First-principles data

Crystal, Space group, Method, Remark, Room-temperature resistivity [uOhm cm]
LaRhBN, P4/nmm, r2SCAN, doubtful, 18.0